DFT results

[DFT-PBEsol] FrCs3Br4Cl4 (No. 38): mean bond length at the Cs site for 5-fold coordination = 3.436 Å